O1 Zn1, Li–Li complex (Li_Zn–Li_Zn), q = -1, S = 1/2, approximately C1 symmetry by HSE06 -> sum of Li atomic spin populations 0.01 electrons, sum of O atomic spin populations 0.98 electrons, sum of Zn atomic spin populations 0.01 electrons